Computed values

compound, symmetry, system, method, remark, ¹⁷O A_iso [MHz], electron–nuclear dipolar coupling constant T for ¹⁷O (A∥ = A_iso + 2T) [MHz]
alpha-quartz SiO2, P3221, "Ge on Si's site next to S on O's site, charge +1, spin 1/2, about C1 symmetry, nucleus: O with 2 Si at 1.58 to 1.63 Å, 3.0 Å from the atom with the most spin", r²SCAN on HSE06 geometries, in a test radical the isotropic part was over 25% off the all-electron value, -4.13, -6.91